DFT results

| Crystal | Space group | Case | Functional | Result |
|---|---|---|---|---|
| LiV2B6 | P6/mmm | - | DFT (r2SCAN) | net magnetization 0.00 μ_B/atom |
| CaBiO2I | I4mm, #107 | temperature: 1200 | PET-MAD | mean linear thermal expansion coefficient from 300 to 1200 K by molecular dynamics with a universal interatomic potential 23.7 10⁻⁶/K; thermal expansion anisotropy (max − min over the cell axes) from 300 K to 1200 K in MD with a universal interatomic potential 15.1 10⁻⁶/K |
| Na2IrH7 | Imm2 | - | DFT (r2SCAN) | mass per unit volume 3.87 g/cc; energy relative to the most stable decomposition products -51 meV/atom; crystal binding energy relative to isolated atoms 2.93 eV atom⁻¹ |
| ordered Cs0.8Na0.2Au | Amm2, #38 | - | DFT (r2SCAN) | mass per unit volume 7.08 g/cc; energy relative to the most stable decomposition products 68 meV/atom; crystal binding energy relative to isolated atoms 2.38 eV atom⁻¹ |